TASK predicts that tungsten substituting for gallium together with added hydrogen near the amorphous SiO2/amorphous InGaZnO4 interface (distance from interface 1 into the amorphous InGaZnO4: 6.1 Å) (remark: one site in one model; shallow levels aren't counted; the passivant doesn't stay bonded at the defect; includes a wider rearrangement of the stack) has a thermodynamically stable charge state with EF at the valence band maximum of amorphous InGaZnO4 of 4 e and a q(EF = E_CBM), a-InGaZnO4 of 2 e. HISS gives near-interfacial V_O defect with one S atom added, a-Al2O3 on a-InGaZnO4 (distance from interface 1 into the amorphous InGaZnO4: 0.2 Å) (remark: one site in one model; shallow levels aren't counted; includes a wider rearrangement of the stack) a thermodynamically stable charge state with EF at the valence band maximum of amorphous InGaZnO4 of 4 e and a q(EF = E_CBM), a-InGaZnO4 of 0.00 e.